Calculated properties

triniobium aluminide in Pm-3n was studied in PBEsol on rescaled r2SCAN geometries (remark: not checked against measurements), where its ballistic conductance per cross-sectional area of the bulk crystal for [1-21] transport at 300 K equals 1.00 ×10¹⁵ S/m².
Within PBEsol on rescaled r2SCAN geometries, Al2Sc in Fd-3m (remark: not checked against measurements) is found to have a ballistic conductance per cross-sectional area of the bulk crystal for [001] transport at 300 K of 0.533 ×10¹⁵ S/m².
ScAl in Pm-3m was studied in r2SCAN (remark: not checked against measurements), where its ballistic conductance per cross-sectional area of the bulk crystal for [001] transport at 300 K equals 0.379 ×10¹⁵ S/m².
Within r2SCAN, Pt2Al3 in P-3m1 (remark: not checked against measurements) is found to have a ballistic conductance per cross-sectional area of the bulk crystal for [1-100] transport at 300 K of 0.483 ×10¹⁵ S/m².